DFT results

compound, symmetry, method, calculated band gap [eV]
AlTa4Te8, "F-43m, No. 216", HSE06 hybrid DFT, 0.0